Computed values

| compound | space group | case | theory | remark | surface energy [J/m²] |
|---|---|---|---|---|---|
| Hf₂ON₂ | P1 | (13̄1) slab | r2SCAN+rVV10 | - | 1.74 |
| BiZn₆Al₆Ir₅O₂₄ | P3̄m1 | (0001) slab | r2SCAN | may be polar | 0.91 |
| TaNi₂Be | P6₃/mmc | (202̄3) slab, NM calculation | PBEsol | - | 2.90 |
| Ag₃Cd₂ScSn₁₂Te₁₈ | P2/m | (110) slab | r2SCAN | - | 0.26 |
| Ba₂HfTaO₆ | P3̄m1 | (101̄3) slab | r2SCAN | - | 1.34 |
| Ta4MnSi3 | I4/mcm | (310) surface | r2SCAN | - | 2.61 |
| CuHg | P4/nmm | (001) surface | r2SCAN | - | 0.57 |
| ordered OsGe₀.₂₅Si₀.₇₅ | P2₁ | (100) slab | r2SCAN | - | 1.94 |